Q: What does r2SCAN+D3(BJ) give for Zr3S3Se2Te (P3m1) (-1.6% biaxial strain in the (0001) plane)?
A: The out-of-plane strain ε_⊥ for the (0001) orientation is 0.822 %.